First-principles data

- Ti2CuPd5 (I4/mmm, tetragonal), ε_biax = -3.6% in the (001) plane, all other strains zero: CHGNet 0.3.0 (machine-learned potential) strain-induced change in total energy 46.31 meV per atom, mean in-plane stress σ∥ (positive = tensile) -16.72 GPa